DFT results

In experiments on MnS2 (pyrite, Pa-3), the ordered moment is 5 μB (for Mn). DFT (r2SCAN) gives 1T-manganese disulfide (P-3m1, #164) (remark: the magnetic order is undecided) a largest site-resolved magnetic moment of 3.02 μB, a saturation magnetization of 0.60 T and an energy advantage of parallel spin alignment over the best alternative arrangement of 0.0 meV per magnetic atom.

hybrid DFT (HSE06) predicts that wolframite-type scandium tantalate has a computed smallest direct gap of 5.84 eV, a mass per unit volume of 6.91 g/cm^3 and a ΔE vs. competing phases of -68 meV per atom.

r2SCANh gives thallium niobate (P4mm, #99) a volume per atom of 16.1 A^3/atom.

r2SCAN+U predicts that Ca7Fe2O10 (I4/mmm, #139) has a largest site-resolved magnetic moment of 3.68 μB, a saturation magnetization of 0.00 T and an energy advantage of parallel spin alignment over the best alternative arrangement of -315 meV per magnetic atom.